OsSi2P4 (space group Pc), (11-2) surface by DFT-r2SCAN (remark: may be polar) -> E_surf 1.59 J/m2
Cr4C3N (space group P-6m2, No. 187) by DFT-PBEsol -> formation enthalpy -0.33 eV atom⁻¹
Cu2Al2HTe4 (space group C2), no spin by r2SCAN+rVV10 -> formation enthalpy -0.23 eV atom⁻¹
Co8Ga7Ge5 (space group P3m1) by DFT-r2SCAN (remark: +2.01 eV on another face) -> r2SCAN adsorption energy of C relative to that of CH3 2.76 eV
FeNiTe (space group R3m, No. 160) by DFT-r2SCAN -> net spin moment 0.00 μB/atom
CuNiSc4S8 (space group F-43m), (310) surface by DFT-r2SCAN -> E_surf 0.59 J/m2
LiGdMg2(BF4)8 (space group C2/m) by r2SCAN+rVV10 -> K_0 24 GPa
Al2Ga2CuLi3Ge8N16 (space group P1, No. 1) by the study of doping limits (r2SCAN, against HSE06's band edges) -> n-type pinning energy below the CBM 0.85 eV, Fermi-level limit for hole doping, measured upward from the top of the valence band 0.89 eV, min(n-type doping limit below CBM, p-type doping limit above VBM) 0.85 eV
Ir17Ru10 (space group F-43m, No. 216) by DFT-PBEsol -> K_0 372 GPa
Hf12CsN15 (space group P-31m, No. 162) by DFT-r2SCAN -> G 38 GPa, Young's modulus of elasticity 100 GPa
Be6BCl3F12 (space group R3m, No. 160) by DFT-r2SCAN -> K_0 31 GPa
TiNb2C3 (space group Immm), interstitial H by DFT-r2SCAN (remark: in a cell of 12 atoms) -> H binding energy (one added atom) -1.41 eV, relaxation volume of one H interstitial 3.2 Å³
orthorhombic disodium chromate by revTPSS -> net spin moment 0.00 μB/atom
Ni3GaGeSi4 (space group P3m1) by revTPSS -> formation enthalpy -0.37 eV atom⁻¹
Ti4TaN5 (space group I4/m) by DFT-r2SCAN -> mean atomic volume 9.7 A^3/atom
Mo3TlSe3 (space group P63/m, No. 176), (10-10) surface by DFT-r2SCAN -> E_surf 0.14 J/m2
Ba3LaNi8SiAs7 (space group P4mm) by DFT-r2SCAN -> D_calc 6.75 g/cm^3, decomposition energy (negative if stable) 88 meV per atom, cohesive energy per atom 4.34 eV atom⁻¹, total DOS at the Fermi energy 0.65 per eV per atom
Cr4ZrN5 (space group C2/m) by DFT-r2SCAN -> G 165 GPa, Young's modulus of elasticity 404 GPa
InKO2 (space group Pna21, No. 33), (011) surface by DFT-r2SCAN (remark: perhaps lowered by a distortion) -> E_surf 0.80 J/m2
Ag3Cs3Sb2 (space group R-3m, No. 166) by r2SCAN+rVV10 -> K_0 20 GPa
FeMg11GdSi11O36 (space group P1, No. 1) by DFT-r2SCAN (remark: the magnetic order is undecided) -> net spin moment 0.03 μB/atom
Ga2IrNiAc (space group P4/nmm, No. 129), (001) surface by RPBE (remark: relaxed again to a volume 10% larger than its try's) -> C adsorption energy (RPBE) 3.08 eV
SnHfO3 (space group R-3, No. 148) by DFT-HSE06 -> formation enthalpy -2.59 eV atom⁻¹
W4SiB4H (space group Imm2, No. 44) by DFT-r2SCAN -> mean atomic volume 9.8 A^3/atom